DFT results

Within r²SCAN+rVV10//rev-vdW-DF2, SiH₂N(C(CH₃)(NCH(CH₃)₂))(CH(CH₃)₂)* → iPr-amd* + SiH₂* on the Ni-terminated δ-Ni₂Si(100) surface (axes b < a < c) (iPr-amd: N,N'-diisopropylacetamidinate) (remark: not checked against measurements) is found to have a ΔE of reaction with adsorbates at infinite separation of 0.20 eV. A complex of Ti on the Si site and a C vacancy in 4H-SiC (4H polytype, charge -1, spin 1/2, on the hexagonal site of C and the quasi-cubic site of Si, about Cs symmetry, nucleus: C with 4 Si at 1.88 to 1.90 Å, 6.33 Å from the atom with the most spin, mean of 2 alike) was studied in r²SCAN on HSE06 geometries (remark: in a test radical the isotropic part was over 25% off the all-electron value), where its A_iso(¹³C) equals 7.58 MHz and its dipolar ¹³C hyperfine coupling constant T (A∥ = a_iso + 2T) equals 0.90 MHz. Within DFT (r2SCAN), B on Si's site next to interstitial F in alpha-quartz SiO2 (space group P3221) (charge -1, C1 symmetry, local vibrational mode: the 2nd highest of 4) (remark: its lab check passed, but had no case like this) is found to have a harmonic frequency of 1349 cm-1 and a mode wavenumber in the harmonic approximation (defect B as B-10 rather than B-11) of 1387 cm-1. Within r²SCAN+rVV10, a surface Ti atom (bonded to 5 N, and to O of the adsorbate; 0.5 Å above the adsorbate-free surface's top heavy atom) beside reacted N2O (split into N2 (on Ti) and O (on Ti)) on clean TiN(100) (at a coverage of 0.86/nm²) (remark: other products may be lower) is found to have a smallest bond length d(Ti–N) of 2.18 Å, a longest Ti–N bond of 2.63 Å and a r(Ti_surf–O_ads) of 1.64 Å. Dicarbonyl(methylcyclopentadienyl)(nitrosyl)molybdenum adsorbed on a full inhibitor layer of acetylacetone (enol) (bound by Hacac → C5H7O2* + ½ H2; 3.3 per nm²) on clean Mo(110) (1.54 nm² of surface per supercell) was studied in transition-state theory on r²SCAN+rVV10 (remark: not checked against measurements; with estimated vibrations), where its k_B T² d ln k_des/dT for molecular desorption at 250 °C equals 0.54 eV, its log10(A_des / s⁻¹) for molecular desorption at 250 °C equals 17.9, its log10 k_des (k_des in s⁻¹) for desorption of the intact molecule at 150 °C equals 11.5 and its log10 k_des (k_des in s⁻¹) for desorption of the intact molecule at 250 °C equals 12.7. Within HISS, hydrogen interstitial close to the amorphous HfO₂/amorphous In₃GaZn₂O₈ interface (host a-In₃GaZn₂O₈, depth from interface 1: 6.3 Å, bonded neighbors: 1 O at q = +1, 2 In at q = -1) (remark: one site in one model; one charge is only metastable; the same calculation in HSE06 missed its lab check) is found to have an E(+1/0) − E_V, with E_V of amorphous In₃GaZn₂O₈ of 5.88 eV. Within r²SCAN on HSE06 geometries, Os on the Ga site in InGaZnO₄ (space group P2/m, No. 10) (Ga and Zn ordered in rows, charge +2, spin 1/2, about Cs symmetry, nucleus: O with 1 Ga at 1.93 Å, 2 Zn at 2.05 Å and 1 Os at 2.06 Å, 2.06 Å from the atom with the most spin) (remark: in a test radical the isotropic part was over 25% off the all-electron value) is found to have a ¹⁷O hyperfine coupling (A_xx + A_yy + A_zz)/3 of -0.22 MHz and a ¹⁷O dipolar hyperfine coupling T (A∥ = a_iso + 2T) of -3.39 MHz. Within harmonic transition-state theory on RPBE//rev-vdW-DF2, the reaction Rh(C2H4)(Cp)* → Rh(C2H4)* + (Cp)* on Si-terminated MnP-type RhSi(011) (axes b < a < c) (remark: the barrier may be far too high, as the path may not begin at the reactant's lowest pose; DFT didn't follow the whole path) is found to have a 200 °C forward rate constant, log10(k/s⁻¹) of 6.1, a 300 °C forward rate constant, log10(k/s⁻¹) of 7.2, a 400 °C forward rate constant, log10(k/s⁻¹) of 8.0 and a log10 k_b (s⁻¹ per site, unit coverages) at 300 °C of 6.4. The O primary knock-on atom (PKA) in Al₂O₃ (corundum phase, 190 atoms, 0 K, one run, recoil atom 4-fold coordinated by Al, initial kinetic energy 35.7 eV, directed ≈3° from antiparallel to the vector to one coordinating atom, 45° from the vector to another and 60° from the c direction, along a line passing 1.0 Å from the O atom 4.5 Å in front) was studied in HSE06 on r²SCAN geometries (remark: not checked against measurements), where its excess potential energy ΔE_pot over the pristine lattice at the trajectory's highest-energy snapshot equals 25.70 eV. the gas-phase abstraction pathway from SiBr₄ + SiCl₃ to SiBr₃ + SiBrCl₃ was studied in ωB97X-D3(BJ), where its reacting Si-Br bond length in reactant 1 equals 2.18 Å, its Mayer bond order of the first reactant's reacting silicon–bromine bond equals 1.26 and its net charge on the Si atom in reactant 1 by Hirshfeld partitioning equals 0.25 e. Within hybrid DFT (HSE06), monoclinic (P21/c) ZrO2 with Lu on 12.5% of the cation sites and Nb on 12.5% of the cation sites (stress-free, one quasi-random Zr24Lu4Nb4O64 cell) is found to have a mean static dielectric constant at fixed strain of 20.4, a lowest principal static dielectric constant at constant strain of 16.7, a middle principal static relative permittivity at fixed strain of 21.1 and a largest principal low-frequency dielectric constant, clamped (fixed strain) of 23.4. Within r²SCAN+rVV10, a neutral Sb atom on Ge's site in Ge(001)-(2×1):H (slab model with a 1.28 nm² lateral cell) is found to have an average Sb–host bond length for Sb in the sixth atomic layer of 2.63 Å, a mean length of the Sb atom's bonds to the host (in the ninth atomic layer) of 2.63 Å and a mean length of the Sb atom's bonds to the host (in the top atomic layer, without that site's H) of 2.68 Å.